DFT results

[PBEsol] charge-compensated Zn-doped tetragonal Hf₀.₅Zr₀.₅O₂ (P42/nmc) with Zn on 3.12% of cation sites and vacancies on 1.56% of O sites, polar-phase (111) in-plane lattice, ε∥ = 0%, this phase in its lowest-energy epitaxial orientation, single quasirandom Zr₁₆Hf₁₅ZnO₆₃ supercell (remark: not checked against measurements): calculated band gap (counting any defect levels) = 4.09 eV